Calculated properties

compound & space group & case & theory & remark & result & measured \\
\hline
InS & - & sheet, two layers, parallel, S over In & PBE+D3(BJ) & - & calculated smallest direct gap 1.452 eV & - \\
ordered In$_{0.5}$Ga$_{0.25}$Al$_{0.25}$As$_{0.5}$P$_{0.5}$ & Pmm2, orthorhombic & 2 + 2 superlattice & DFT (LDA) & - & density 4.763 g/cm³; mean distance to the nearest neighbour 2.438 Å; lattice constant a 4.043 Å; lattice constant b 8.091 Å; lattice constant c 11.47 Å; mean distance from As to its 4 nearest neighbours 2.509 Å & - \\
manganese disulfide (MnS$_2$) & - & 2D slab, two layers, turned 180°, S over Mn & DFT-r2SCAN & doubtful & electron affinity 5.57 eV & - \\
ordered PbCdSeTe$_{0.5}$S$_{0.5}$ & Pc, monoclinic & 2 + 2 superlattice & DFT-PBEsol & - & energy of formation -0.45 eV per atom & - \\
BiAsSe$_2$Te & - & 2D slab, two layers, parallel, Te over Se & DFT-r2SCAN & doubtful & ionization potential 5.86 eV & - \\
Cd2Sn2SSe2Te & Pmm2 & 4 + 4 superlattice & DFT-PBEsol & - & energy of formation -0.40 eV per atom & - \\
LaBiTe$_2$F$_2$ & P3m1, trigonal & 1 + 1 superlattice & WC & doubtful: it includes the strain energy of another functional's geometry & energy of formation -1.77 eV per atom & - \\
1T-NiTe2 & P-3m1 & - & MACE-MPA-0 (machine-learned potential) & - & energy of formation -0.26 eV per atom & formation enthalpy -21 kcal/mol (298 K) \\
ordered Ba$_{0.5}$Sr$_{0.5}$Cd$_2$As$_2$ & P-3m1, trigonal & 2 + 2 superlattice & GLLB-SC & - & calculated band gap 0.73 eV & - \\
ordered Cd$_{0.25}$Zn$_{0.75}$Se$_{0.25}$S$_{0.25}$Te$_{0.5}$ & P3m1, trigonal & 1 + 1 superlattice & DFT-r2SCAN & doubtful: the gap is so narrow that the bands may be inverted & hole mass (harmonic mean over directions) 0.295 m_e & - \\
ordered In$_{0.75}$Ga$_{0.25}$Te$_{0.5}$S$_{0.5}$ & P3m1, trigonal & - & r2SCAN+D3(BJ) & - & hole mass (harmonic mean over directions) 0.386 m_e & - \\
CsRbBr2 & P4/mmm & 4 + 4 superlattice & DFT-PBE & doubtful: the result may have an error that comes from the set-up or the analysis & hole mass (harmonic mean over directions) 3.711 m_e & - \\
MoSTe & - & 2D slab, two layers, parallel, Te over S & r2SCAN+rVV10 & - & binding energy of the two layers 0.227 J/m² & - \\
Nb$_2$CN & P4/nmm, tetragonal & - & MACE-MPA-0 (machine-learned potential) & - & volume 11.3 Å³ per atom & - \\
MnNi$_3$Al$_2$Zn$_2$ & P4/mmm, tetragonal & 4 + 4 superlattice & DFT-PBEsol & - & net moment 0.29 μB per atom & - \\
ordered ZnSe$_{0.5}$S$_{0.5}$ & P3m1, trigonal & 2 + 2 superlattice & AM05 & - & mean electron mass 0.14 electron masses & - \\
LiLaCdSbAs & Pmmm, orthorhombic & 2 + 2 superlattice & DFT-r2SCAN & - & energy of formation -0.78 eV per atom & - \\
ordered CsMg$_{0.5}$Cd$_{0.5}$Br$_3$ & P-3m1, trigonal & 1 + 1 superlattice & PET-MAD-S 1.6+D3(BJ) (machine-learned potential) & - & volume 32.9 Å³ per atom & - \\
A15 Nb$_3$Pt & - & - & DFT-r2SCAN & - & energy of formation -0.47 eV per atom & - \\
SbNbC$_2$ & - & 2D slab, two layers, turned 180°, Sb over C & PBE+D3(BJ) & doubtful & electron affinity 5.34 eV & - \\
BiRuO$_3$ & R3c, rhombohedral & - & DFT-PBEsol & doubtful & density of states within about 0.4 eV of the Fermi level 0.577 states/eV per atom & - \\
ZrSeTe & - & 2D slab, two layers, turned 180°, Se over Te & rSCAN & doubtful & work function 5.08 eV & - \\
ordered InSe$_{0.5}$S$_{0.5}$ & - & 2D slab, two layers, turned 180°, Se over S & DFT (LDA) & - & calculated smallest direct gap 1.163 eV & - \\
indium monoselenide (InSe) & - & 2D slab, two layers, parallel, Se over a hollow & DFT-HSE06 & - & calculated band gap 1.75 eV & - \\
tungsten telluride (WTe$_2$) & - & 2D slab & DFT (LDA) & - & calculated band gap 1.12 eV & - \\
Li$_2$Ag$_3$Au$_3$ & P-3m1, trigonal & 2 + 2 superlattice & DFT-PBEsol & - & volume 15.9 Å³ per atom & - \\
MoNi3 & Pmmn & - & AM05 & - & density of states within about 0.4 eV of the Fermi level 0.792 states/eV per atom & - \\
Cd2AsBr & - & sheet, two layers, turned 180°, Cd over Cd & DFT-HSE06 & - & calculated smallest direct gap 0.260 eV & - \\
ordered Ga$_{0.5}$Al$_{0.5}$As$_{0.5}$P$_{0.5}$ & Pmm2, orthorhombic & 1 + 1 superlattice & DFT-PBEsol & - & hole mass (harmonic mean over directions) 0.211 m_e & - \\
MnFeCo$_2$Pd$_2$Ni$_2$ & Pmmm, orthorhombic & 1 + 1 superlattice & SevenNet-l3i5 (machine-learned potential) & - & volume 12.4 Å³ per atom & - \\
In2TeSe & - & sheet & DFT-r2SCAN & doubtful & electron affinity 3.98 eV & - \\
LaLuGeI$_2$ & - & 2D slab, two layers, parallel, I over I & PBEsol+D3(BJ) & doubtful: the smearing may have much effect on the result & ionization potential 4.44 eV & - \\